Simulation summary

HSE06 hybrid DFT predicts that the (10-10) surface of Mo2C (P-31m) (13.5 Å film) (remark: doubtful: it includes the strain energy of another functional's geometry) has a specific surface energy of 3.34 J m⁻². DD-RSH-CAM gives V substituting for Zr in Zr2N2O (Immm) (under +3% of biaxial strain in the (100) plane (on the ordered crystal's own axes), 25% V) (remark: doubtful) a calculated maximum gap around the Fermi energy of 3.349 eV and a calculated occupied-unoccupied gap of 3.349 eV. r2SCAN meta-GGA predicts that Tl substituting for Hg in Cd3Hg2S3Se2 (C2) (1 in 6) has a substitution energy E_sub of 0.40 eV. DFT (PBEsol) gives ZnSiO₃ ilmenite a calculated direct band gap of 4.122 eV. mBEEF gives a (100)-oriented surface of Mg₂Pd (I4/mcm) (6.3 Å slab) a vacuum work function of 3.46 eV. BLYP gives Mg₄Zn₄SeTe₇ (Pmm2) an E_form of -0.84 eV per atom. r2SCAN meta-GGA predicts that a (110)-oriented surface of ScTiCo₂ (P4/mmm) (6.3 Å slab) (remark: doubtful) has an average distance from each atom to its closest neighbor of 2.532 Å, a slab thickness d between the centres of the outermost atoms of 4.644 Å and a smallest interatomic separation of 2.437 Å. optB88-vdW predicts that the (010) surface of YScMn2CSi2 (Cm) (3.7 Å film) (remark: doubtful: it includes the strain energy of another functional's geometry) has a specific surface energy of 2.27 J m⁻². HSE06 hybrid DFT predicts that a gallium-for-zinc substitution (GaZn) in Li₂ZnSi (P3̄m1) (1-in-18 replacement) has a DOS near EF (about ±0.4 eV) of 0.060 states/eV per atom. HSE06 hybrid DFT gives a (100)-oriented surface of Be₄B (P4/nmm) (5.0 Å slab) a DOS near EF (about ±0.2 eV) of 0.181 states/eV per atom. r2SCAN+D3(BJ)-ATM gives InGaSSe (P3m1) a directionally averaged hole effective mass (harmonic mean) of 0.383 m_e. HSE06 hybrid DFT gives a (110)-oriented surface of Ca₂Cr₃O₈ (C2/m) (15.3 Å slab) a net magnetization of 0.46 μB/atom. TASK gives a neutral native rhodium interstitial (Rhᵢ) in ZrRhAs (F4̄3m) (24 atoms per supercell) a calculated maximum gap around the Fermi energy of 0.410 eV and a calculated occupied-unoccupied gap of 0.000 eV. HSE06 hybrid DFT gives the (311) surface of VRh3 (Pm-3m) (5.7 Å film) (remark: doubtful: it includes the strain energy of another functional's geometry) a specific surface energy of 2.80 J m⁻². PET-MAD-S 1.6 (machine-learned potential) gives Ba₂SrCaSe₃S (Pm) an E_form of -2.39 eV per atom. DFT-LDA predicts that O substituting for C in Sc5C (R-3m) (1 in 4) (remark: doubtful: it includes the strain energy of another functional's geometry) has a substitution energy E_sub of -5.97 eV. DFT (PBEsol) gives a (100)-oriented surface of Ir₅Rh₄ (I4/mmm) (12.1 Å slab) a specific surface energy of 3.01 J m⁻². In the lab, undoped PbS (Fm-3m) shows a band gap of 0.41 eV (bulk). M08-HX predicts that a molybdenum-for-lead substitution (MoPb) in galena (PbS) (Fm3̄m) (1-in-16 replacement) (remark: doubtful: the moment doesn't fit the electron count, so bands are partly filled on this k-mesh) has a calculated maximum gap around the Fermi energy of 1.821 eV, a calculated occupied-unoccupied gap of 0.000 eV, a total spin magnetic moment of the cell of 3 Bohr magnetons and a maximum site-projected spin moment of 2.638 Bohr magnetons. HSE06 hybrid DFT predicts that a (112̄0)-oriented surface of LaZrNi₂Ge₂ (P3̄m1) (4.2 Å slab) has a vacuum work function of 3.59 eV. HSE06 hybrid DFT gives Ir substituting for Ni in Ni2In3 (P-3m1) (1 in 12) a DOS near EF (about ±0.4 eV) of 0.274 states/eV per atom. HISS predicts that the (010) surface of CsKC2 (Pnma) (8.8 Å film) (remark: doubtful: it includes the strain energy of another functional's geometry) has a specific surface energy of 0.27 J m⁻². HSE06 hybrid DFT predicts that a (100)-oriented surface of K₂MgSnTe₄ (I4̄2m) (17.1 Å slab) has an ionization potential of 6.01 eV. WC predicts that a (101̄0) thin film of Sc₃NiAl₃Si₂ (≈11-Å-thick layer with the outermost Sc substituted by Mg, indices in the ordered crystal's lattice basis) has a vacuum work function of 3.64 eV. r2SCAN meta-GGA gives an antimony-for-titanium substitution (SbTi) (site 1 of 2) in 6H-BaTiO₃ (1-in-6 replacement) a lattice constant a of 5.762 Å, a c-axis lattice parameter of 14.06 Å, an average distance from the impurity site to the 6 nearest atoms of 1.995 Å and a relative change in mean atomic volume of 2.002 %. DFT (PBEsol) predicts that a chlorine-for-sulfur substitution (ClS) (site 1 of 3) in Sr₂Hf₃S₈ (C2/m) (1-in-16 replacement) has a substitution energy E_sub of 0.24 eV. r2SCAN meta-GGA predicts that a rhenium-for-germanium substitution (ReGe) in double perovskite MgLa₂GeO₆ (1-in-4 replacement) has a total spin magnetic moment of the cell of 3 Bohr magnetons. HISS gives neutral hydrogen in an interstitial position (Hᵢ) in Y₂Pt₂Pd₄B (I4/mmm) (36 atoms per supercell) a DOS near EF (about ±0.4 eV) of 0.290 states/eV per atom. DFT (PBEsol) predicts that a (311) film of IrSn2 (about 8 Å thick, with Ga for the outermost Sn) has an average distance from each atom to its closest neighbor of 2.535 Å, a thickness between the outermost atoms of 6.018 Å and a nearest-neighbour separation between a substitutional atom and the host film of 2.413 Å. rVV10 predicts that Ba7Tl12Zn2S14 (P1) (middle pair) has an energy of the pair relative to the two isolated defects of -0.615 eV. HSE06 hybrid DFT predicts that a (001)-oriented surface of Fe₃Si₄ (C2/m) (4.4 Å slab) has a net magnetization of 0.76 μB/atom. r2SCAN+SOC gives an aluminum-for-silicon substitution (AlSi) in LaScRhSi₂ (I4̄m2) (1-in-10 replacement) a substitution energy E_sub of 0.99 eV. DFT (PBEsol) gives a (100)-oriented surface of NaAgF₂ (C2/m) (8.2 Å slab) a specific surface energy of 0.20 J m⁻².